First-principles data

compound  space group  system  method  remark  result
amorphous Ga-Zn oxide (Ga:Zn = 1:2)  -  O atom (of a hydroxyl; neighbours Ga at 1.87 Å (which has 4 O), Zn at 2.08 Å (4 O), Zn at 2.20 Å (4 O); H at 0.974 Å; 0.97 Å from the defect) at interstitial H (charge +1; as a hydroxyl; nearest metals Zn at 2.5 Å, Ga at 2.5 Å, Zn at 2.6 Å, Zn at 2.9 Å and Zn at 3.1 Å)  LAK ΔSCF on r2SCAN geometries  a learned potential made the glass; without the cell's charged background, about 0.2 eV higher per unit of positive charge  ΔBE(O 1s) relative to the O mean in the defect-free film 1.93 eV
the aqueous conversion of [Sr(C3H3O4)(H2O)6]⁺ (dodecahedral, singlet, ligand bound by 2 carboxyl O, protonated at carboxyl O) to [Sr(C3H3O4)(H2O)7]⁺ (square antiprismatic, singlet, ligand bound by 1 carboxyl O, protonated at carboxyl O)  -  balanced by liquid water; ligand, in any protonation state: malonate  PBE0-D3(BJ)/SMD//B3LYP-D4 with no outer waters  not checked against measurements  standard Gibbs energy change at 25 °C 1.6 kJ/mol
hydroxylated rutile SnO2(110), with 4.7 terminal OH and 4.7 bridging OH per nm²  -  Cl atom (in Cl5Si2; bonded to Si; one of 5 alike) of the adsorbed product of the step O-H* + Si2Cl6 → O-Si(SiCl3)Cl2* + HCl (SiCl3 = trichlorosilyl), coverage 0.78 per nm²  PBEsol ΔSCF on r2SCAN+rVV10 geometries  its lab check passed, but had no case like this; the product may have lower forms  binding energy Eb of the chlorine 2p3/2 level with respect to the vacuum level of the surface without adsorbates (calibrated to one measured line) 205.13 eV
monoclinic gallia  -  Be–F defect pair (Be_Ga–F_O), charge 0, on the Ga site with 4 O at 1.84 to 1.87 Å and the O site with 3 Ga at 1.84 to 1.94 Å, atom: O with 1 Be at 1.61 Å and 3 Ga at 2.03 to 2.07 Å, 1.6 Å from the defect  HSE06 ΔSCF on r2SCAN geometries  such values missed their lab check  O 1s binding energy shift with respect to the corresponding site in the pristine bulk -0.34 eV; O 1s core-level shift with respect to the site-averaged pristine bulk value -0.24 eV
hydroxylated α-cristobalite SiO2(101) (single silanols, 4.9 OH/nm²)  -  reaction O-AlEt2* + OH → O-AlEt(CH2CH2)* + H2O (hydrogen abstraction by a radical; following O-H* + AlEt3 → O-AlEt2* + C2H6; the grafted Al is bonded to one O and one OH of the surface), cell area 1.63 nm²  r2SCAN+rVV10  -  energy of the slab's highest occupied state with respect to vacuum prior to reaction -5.91 eV; slab LUMO energy relative to vacuum before the reaction step -1.64 eV; vacuum-aligned highest occupied eigenvalue of the slab in the final state without any gas-phase product -4.16 eV; vacuum-aligned lowest empty level of the slab after reaction and purge of any gaseous product -1.73 eV
diamond-cubic germanium  Fd-3m, No. 227  Ga-vacancy complex (Ga_Ge–V_Ge), ground-state structure at each charge state q  HSE06  -  lowest principal value of the force dipole tensor at defect charge q = 0 (positive when it dilates the crystal) -10.0 eV; P2 (q = 0), elastic dipole tensor eigenvalue with P1 ≤ P2 ≤ P3 (positive for expansion) -4.4 eV; largest principal value of the elastic dipole tensor in charge state 0 (positive for lattice expansion) -1.0 eV
wet-etch step in which aqueous HF2⁻ breaks the W-O bond of the WO3 cluster model WO2(OH)-OWO2OH  -  with 3 extra explicit water molecules and 1 M etchant, route where the new group first attaches to the metal  ωB97M-V/SMD//B3LYP-D4  this method missed its lab check; the change with temperature is unreliable; the metal has fewer neighbors than in many solids, so may react far more easily than its film; the metal may hold too few waters; ωB97M-V's barriers on metals are below measured ones; forms with a further bridge, which can be much lower, were left out  activation free energy at 80 °C (largest rise from the reactants or any earlier minimum) 52.5 kJ/mol; decadic logarithm of the Eyring–Polanyi rate per bond in s⁻¹ at 80 °C with etchant at 1 mol dm⁻³ 5.1
molybdenum (Mo)  Im-3m, No. 229  Pt randomly substituted for Mo, N_defects/N_sites = 12.0/100  r2SCAN on PBEsol geometries  -  rough proportion of the projected density of states (PDOS) at the Fermi energy due to molybdenum 87 %; rough proportion of the projected density of states (PDOS) at the Fermi energy due to platinum 13 %